First-principles data

According to LAK on r2SCAN geometries, an O atom (bonded to 1 In and 3 Ga; 2.72 Å from the defect) at an O vacancy holding two H (charge 0; as two H on metals; the missing O was bonded to 2 In and 1 Ga; nearest metals Ga at 1.9 Å, Ga at 2.7 Å, In at 2.9 Å, Ga at 3.2 Å and In at 3.3 Å) in amorphous InGaO_x (In/Ga = 1/2) (remark: such values missed their lab check; a learned potential made the glass) has a quadrupole coupling C_Q of ¹⁷O of 2.64 MHz.
According to r2SCAN, an O atom (bonded to 2 In and 1 Zn; to 3 In and 1 Zn without the defect; 1.63 Å from the defect) at an O vacancy (charge 0; the missing O was bonded to 3 In and 1 Zn; nearest metals In at 2.0 Å, In at 2.1 Å, In at 2.5 Å, Zn at 2.8 Å and In at 3.0 Å) in amorphous InZnO_x (In/Zn = 2/1) (remark: such values missed their lab check; a learned potential made the glass; it may ionize in a larger cell) has a quadrupole coupling C_Q of ¹⁷O of -4.51 MHz and a field-gradient asymmetry η of 0.88.
According to HSE06 on r2SCAN geometries, an O atom (neighbours Ga at 1.82 Å (which has 4 O), Ga at 1.88 Å (5 O), Zn at 1.97 Å (5 O); 2.64 Å from the defect) at an O vacancy holding one H (charge -1; as H on metal; the missing O was bonded to 2 Ga and 1 Zn; nearest metals Ga at 1.7 Å, Zn at 2.0 Å, Ga at 2.5 Å, Zn at 3.0 Å and Ga at 3.1 Å) in amorphous GaZnO_x (Ga/Zn = 2/1) (remark: such values missed their lab check; a learned potential made the glass; metals trap two of the electrons) has a quadrupole coupling C_Q of ¹⁷O of 5.75 MHz and a field-gradient asymmetry η of 0.33.
According to LAK on r2SCAN geometries, an O atom (bonded to 1 In, 2 Ga and 1 Zn; to 2 Ga and 1 Zn without the defect; 3.83 Å from the defect) at an O vacancy with one H 2.1 Å away (charge -1; as H on metal; the missing O was bonded to 2 In, 1 Ga and 1 Zn; the metals nearest to the vacant site are In at 1.3 Å, In at 2.1 Å, Ga at 2.3 Å, Zn at 2.7 Å and Ga at 3.4 Å) in amorphous InGaZnO4 generated with a cooling rate of 3 K/ps (remark: such values missed their lab check; a learned potential made the glass; metals trap two of the electrons, and in HSE06 such forms are almost never as stable as charge +1) has a quadrupole coupling C_Q of ¹⁷O of -3.81 MHz.